Calculated properties

r2SCAN+D3(BJ) predicts that TaOI3 in C2/m has a mean distance from Ta to its 2 nearest neighbours of 1.935 Å. r2SCAN+D3(BJ) gives TaOBr2I in C2/m a mean distance from Ta to its 2 nearest neighbours of 1.925 Å.